Simulation summary

With r2SCAN+rVV10, we obtain for tin telluride (SnTe) in No. 87 a calculated density of 6.03 g/cm3, an energy above the lowest-energy combination of other phases of 58 meV/atom and an E<sub>coh</sub> of 3.21 eV per atom. In experiments on SnTe (Fm-3m), the cohesive energy is 568 kJ/mol, or 2.94 eV per atom (heats of formation). In experiments on SnTe (rock salt, Fm-3m), the density is 6410 kg/m³ (300 K).

Calculations on Mg<sub>4</sub>Bi<sub>2</sub>O<sub>9</sub> in No. 165 with r²SCAN yield a calculated density of 6.23 g/cm3 and an E<sub>coh</sub> of 4.46 eV per atom.

With HSEsol, we obtain for Cu11Hg6ZnSn5BTe24 in P1 a calculated density of 6.79 g/cm3.

With r²SCAN, we obtain for Hf<sub>2</sub>MgN<sub>3</sub> in No. 12 a calculated density of 10.42 g/cm3, an energy above the lowest-energy combination of other phases of 29 meV/atom, an E<sub>coh</sub> of 6.55 eV per atom and a density of states at the Fermi energy of 0.21 per eV per atom.

Calculations on Na8GdGa4AlGe6O24(BH4)2 in P-4 with r²SCAN yield a calculated density of 3.23 g/cm3, an energy above the lowest-energy combination of other phases of 107 meV/atom and an E<sub>coh</sub> of 4.54 eV per atom.

Calculations on potassium trithionate (K<sub>2</sub>S<sub>3</sub>O<sub>6</sub>) in No. 62 with r²SCAN yield a calculated density of 2.33 g/cm3, an energy above the lowest-energy combination of other phases of 41 meV/atom and an E<sub>coh</sub> of 4.11 eV per atom. In the lab, it shows a density of 2.304 g/cm³ (orthorhombic).

With r²SCAN, we obtain for Zn<sub>4</sub>CuBa<sub>4</sub>Cs<sub>2</sub>Ge<sub>4</sub>Si<sub>25</sub> in No. 82 a calculated density of 4.08 g/cm3, an E<sub>coh</sub> of 3.99 eV per atom and a density of states at the Fermi energy of 0.268 per eV per atom.

With r²SCAN, we obtain for Hf3Os2AuBi in I4/mmm a calculated density of 15.58 g/cm3, an E<sub>coh</sub> of 6.41 eV per atom and a density of states at the Fermi energy of 0.47 per eV per atom.

Calculations on HfAgYTe<sub>4</sub> in No. 10 with r2SCAN+rVV10 yield a calculated density of 6.80 g/cm3, an energy above the lowest-energy combination of other phases of 65 meV/atom and an E<sub>coh</sub> of 4.43 eV per atom.

With r²SCAN, we obtain for ErCo3Si2 in P63/mmc a calculated density of 8.44 g/cm3, an energy above the lowest-energy combination of other phases of 29 meV/atom and a density of states at the Fermi energy of 0.35 per eV per atom.

With r²SCAN, we obtain for LiYF4 in I41/a a calculated density of 4.00 g/cm3, an energy above the lowest-energy combination of other phases of -10 meV/atom and an E<sub>coh</sub> of 5.59 eV per atom. When it is measured, the density is 3.99 g/cm³ (scheelite, 300 K).

Calculations on Sn<sub>4</sub>Au<sub>4</sub>Zr<sub>3</sub> in No. 215 with r²SCAN yield a calculated density of 9.55 g/cm3, an energy above the lowest-energy combination of other phases of 20 meV/atom and an E<sub>coh</sub> of 4.44 eV per atom.

Calculations on Pd<sub>12</sub>Ta in No. 204 with r²SCAN yield a calculated density of 11.89 g/cm3, an energy above the lowest-energy combination of other phases of 97 meV/atom, an E<sub>coh</sub> of 4.52 eV per atom and a density of states at the Fermi energy of 1.15 per eV per atom.

Calculations on Ni<sub>3</sub>WP<sub>12</sub> in No. 148 with r²SCAN yield a calculated density of 4.87 g/cm3, an energy above the lowest-energy combination of other phases of 93 meV/atom, an E<sub>coh</sub> of 4.16 eV per atom and a density of states at the Fermi energy of 0.32 per eV per atom.

Calculations on 1T-NbTe2 in P-3m1 with optB86b-vdW yield a calculated density of 7.29 g/cm3, an energy above the lowest-energy combination of other phases of 42 meV/atom and a density of states at the Fermi energy of 0.73 per eV per atom. Measurements on NbTe2 (hexagonal) find a density of 7.6 g/cm³ (298 K).

Calculations on Ca3TeO6 in R-3 with r²SCAN yield a calculated density of 4.07 g/cm3, an energy above the lowest-energy combination of other phases of -75 meV/atom and an E<sub>coh</sub> of 5.18 eV per atom.

Calculations on HfTe<sub>4</sub> in No. 124 with r2SCAN+rVV10 yield a calculated density of 7.31 g/cm3, an energy above the lowest-energy combination of other phases of 20 meV/atom, an E<sub>coh</sub> of 3.92 eV per atom and a density of states at the Fermi energy of 0.20 per eV per atom.

Calculations on AcPdTl in P-62m with r²SCAN yield a calculated density of 11.21 g/cm3, an energy above the lowest-energy combination of other phases of -30 meV/atom, an E<sub>coh</sub> of 3.95 eV per atom and a density of states at the Fermi energy of 0.79 per eV per atom.

With r²SCAN, we obtain for Al<sub>2</sub>Zn<sub>2</sub>Ir<sub>5</sub>NaAs in No. 139 a calculated density of 12.46 g/cm3, an energy above the lowest-energy combination of other phases of 31 meV/atom, an E<sub>coh</sub> of 5.11 eV per atom and a density of states at the Fermi energy of 0.34 per eV per atom.

With r²SCAN, we obtain for Zr<sub>6</sub>ON<sub>5</sub> in No. 12 a calculated density of 7.25 g/cm3, an energy above the lowest-energy combination of other phases of 53 meV/atom, an E<sub>coh</sub> of 7.14 eV per atom and a density of states at the Fermi energy of 0.37 per eV per atom.

With OFR2, we obtain for Hf<sub>2</sub>MgLu<sub>5</sub>N<sub>8</sub> in No. 12 a calculated density of 11.53 g/cm3 and a density of states at the Fermi energy of 0.10 per eV per atom.

Calculations on B4O3N2 in Cm with r²SCAN yield a calculated density of 2.27 g/cm3, an energy above the lowest-energy combination of other phases of 21 meV/atom and an E<sub>coh</sub> of 6.74 eV per atom.

With r²SCAN, we obtain for Zn<sub>4</sub>La<sub>8</sub>CsSi<sub>3</sub>AsO<sub>9</sub> in No. 11 a calculated density of 5.83 g/cm3, an energy above the lowest-energy combination of other phases of 36 meV/atom and an E<sub>coh</sub> of 5.46 eV per atom.

Calculations on Al<sub>3</sub>CoO<sub>6</sub> in No. 167 with r2SCAN+U yield a calculated density of 4.60 g/cm3 and an energy above the lowest-energy combination of other phases of 25 meV/atom.